DFT results

Task: estimate the r2SCAN result for a (103)-oriented surface of anti-K2NiF4-type Ca4P2O (terminated by half a plane of Ca over P).
Answer: surface formation energy 0.94 J/m²